Simulation summary

| formula | space group | theory | avg. distance from Hf to its 8 NNs [angstrom] |
|---|---|---|---|
| Mg₃HfTi₂Ir₃Ga₃ | Imm2 | DFT-HSE06 | 2.772 |